B2GP-PLYP-D3(BJ)//ωB97X-D3(BJ) run on gas-phase ion-pair formation e⁻ + toluene → CH2Ph⁺ + H⁻ + e⁻ (remark: not checked against measurements) finished: thermochemical threshold energy at 0 K = 10.37 eV
ωB97M-V//ωB97X-D3(BJ) run on the gas-phase ion-pair formation e⁻ + TaCl4(OPh) → TaCl4⁺ + OPh⁻ + e⁻ (remark: not checked against measurements) finished: thermochemical threshold energy at 0 K = 8.22 eV
CCSD(T)//ωB97X-D3(BJ) run on the gas-phase dissociative electron attachment e⁻ + B(vinyl)Cl2 → BCl2⁻ + C2H3 (remark: not checked against measurements) finished: thermochemical threshold energy at 0 K = 3.53 eV
ωB97M-V//ωB97X-D3(BJ) run on dissociative electron attachment to gas-phase ReOF3 yielding O⁻ and ReF3 (remark: not checked against measurements) finished: thermochemical threshold energy at 0 K = 4.52 eV
ωB97M-V//ωB97X-D3(BJ) run on dissociative electron attachment to gas-phase NiCl2 yielding Cl⁻ and NiCl (remark: not checked against measurements; an electronic state is unsure) finished: thermochemical threshold energy at 0 K = 0.15 eV
r²SCAN-D4//ωB97X-D3(BJ) run on gas-phase dissociative ionization e⁻ + AlBr3(NHMe2) → AlBr2(NHMe2) + Br⁺ + 2 e⁻ (remark: not checked against measurements) finished: thermochemical threshold energy at 0 K = 16.34 eV
ωB97M-V//ωB97X-D3(BJ) run on gas-phase dissociative ionization e⁻ + TiCp2 → TiCp + Cp⁺ + 2 e⁻ (remark: not checked against measurements; a ground state's spin is unsure) finished: thermochemical threshold energy at 0 K = 13.19 eV
CCSD(T)//ωB97X-D3(BJ) run on gas-phase dissociative ionization e⁻ + W(OMe)2 → W(OMe)⁺ + OCH3 + 2 e⁻ (remark: not checked against measurements; a ground state's spin is unsure) finished: thermochemical threshold energy at 0 K = 12.30 eV